MgCd2Te3 (C2), +1.5% shear strain between [100] and [010] / PBEsol / calculated Eg (direct) 0.714 eV
Ti2TaNbCu2Al10 (I4/mmm) / PBEsol / compression modulus 121 GPa
AuZrPO₅ (C2/c, #15) / MACE-MPA-0 (machine-learned potential) / volume 14 Å³ per atom
Mn₃Ge (P6₃/mmc, #194), external pressure of 8 GPa / PBEsol+DMFT / largest screened d-shell local moment in the paramagnetic phase 1.352 μB / maximum instantaneous local moment of a d shell 2.321 μB / ratio of the quasiparticle effective mass to the band mass 3.126
ThCr2Si2-type BaRh₂As₂ (I4/mmm, #139), uniaxial [001] strain of -1% / LDA / DOS within ~0.2 eV of EF 0.735 states/eV per atom
SrPtSbAs (Cm, #8) / PBEsol / theoretical density 8.277 g/cc / average nearest-neighbour interatomic distance 2.728 Å / unit-cell parameter a 9.111 Å / b lattice parameter 9.663 Å / c-axis lattice parameter 9.029 Å / interaxial angle β in the conventional cell 104.6 °
Ti₃Cr₃CN₅ (P3m1, #156) / PBEsol / volume 9 Å³ per atom
Ta₆PtAl (Pm3̄, #200), fixed V₆PtAl cell / PBEsol / compression modulus 518 GPa
Fr₂ZnCdAs₂ (P6̄m2, #187) / PBEsol / calculated band-gap energy 0.0 eV
LuCuCoP₂ (I4̄m2, #119), fixed LaCuCoP₂ cell / PBEsol / calculated band-gap energy 0.0 eV
Zn₂VSe₄ (I4̄, #82), biaxial ε∥ = +2.4%, (001) plane / MGGAC / magnetization M 0.1 Bohr magnetons per atom
carbon dioxide-III / EV93 / direction-averaged hole mass mh (harmonic mean) 3.357 m_0